Calculated properties

Li_Al at the 180° (10-10) domain wall in wurtzite AlN, inversion boundary IDB* with zigzag structure, defect with q = -2, periodic wall area 93 Å² per defect
functional: r2SCAN+rVV10
remark: not checked against measurements; uncorrected for its images' field, which can attract the wall
binding energy of the defect to the domain wall, positive for attraction: 0.256 eV
absolute difference in defect energy between the two domains: 0.000 eV

wurtzite-type AlN with calcium substituted on 16.7% and silicon on 16.7% of the cation sites, (0001) epitaxial film, -2% biaxial strain, alloy modeled by one Al₃₂Ca₈Si₈N₄₈ SQS
functional: DFT (r2SCAN)
remark: not checked against measurements
unit-cell parameter a: 3.122 Å
cell length c: 5.154 Å

(001)-oriented polar orthorhombic Hf₀.₅Zr₀.₅O₂ film (space group Pca2_1) between two short-circuited CoSi₂(110) electrodes, t = 8 cation layers, ordered alloy, fluorite CoSi₂ strain-matched to the film, abrupt monodomain model, P = 0 for cubic fluorite
functional: RPBE on r2SCAN+rVV10 geometries
remark: not checked against measurements
electric field in the film perpendicular to the interfaces (positive in the polarisation direction): 0.6 MV/cm

amorphous phase of In-Ga-Zn-O with 2:1:1 cation stoichiometry, hydroxyl's H at interstitial H (charge -1; with two electrons trapped on metals)
functional: DFT (r2SCAN)
remark: such values missed their lab check, which had only other elements; a learned potential made the glass; most sites may ionize in a larger cell; some sites aren't minima in HSE06; most sites include a lasting rearrangement of the glass; most sites are probably less stable than at charge +1
²H nuclear quadrupole coupling constant C_Q for H on O coordinated to 1 In and 1 Ga (mean absolute value, 4 sites): 0.218 MHz
size of the quadrupole coupling C_Q of ²H (mean over the 3 sites where its O is bonded to 1 In, 1 Ga and 1 Zn): 0.264 MHz
²H nuclear quadrupole coupling constant C_Q for H on O coordinated to 1 In and 2 Zn (mean absolute value, 3 sites): 0.192 MHz

C-adsorbed ScAl(110) surface in the CsCl structure, 1 C atom per cell, surface cell area 128 Å²
functional: LAK + Boltzmann transport
remark: the same calculation in r2SCAN missed its lab check on pure metals; the bare face reconstructs in this cell; includes a change of the whole surface's reconstruction
1 − p, with p the Fuchs specularity parameter (0 for specular reflection): 0.280
(ρ_film − ρ_0)·t/2 for a thick film with two identical surfaces, averaged over current directions: 10.75 μΩ cm nm
one surface's contribution to (ρ − ρ_0)d in a thick film with current along [001]: 10.32 μΩ cm nm
one surface's contribution to (ρ − ρ_0)d in a thick film with current along [1-10]: 11.16 μΩ cm nm
defect cross-section for diffuse scattering: 30.9 Å²
Δ(ρt)/n_d with n_d in nm⁻² (clean surface as reference): 11.88 μΩ cm nm

amorphous phase of In-Ga-Zn-O with 5:1:6 cation stoichiometry, O atom (neighbours Ga at 1.83 Å (which has 4 O), In at 2.07 Å (5 O), In at 2.19 Å (6 O)), melt-quench model no. 2, without defects
functional: r2SCAN ΔSCF
remark: not checked against measurements; a learned potential made the glass
O 1s BE shift vs. mean O BE of the defect-free film: -0.07 eV

decomposition SiHF* → SiF* + H* over Ni-terminated δ-Ni₂Si(100), indexed with b < a < c
functional: RPBE//rev-vdW-DF2
remark: not checked against measurements
ΔE_rxn (species adsorbed separately): -0.06 eV

reaction Ta(N(CH3)2)* → Ta(CH3NCH2)* + H* on Si-terminated TaSi2(10-12)
functional: r2SCAN+rVV10//rev-vdW-DF2
remark: the same calculation in rev-vdW-DF2 missed its lab check; the barrier may be too low, as DFT didn't follow the whole path
activation barrier relative to the adsorbed reactant: 1.14 eV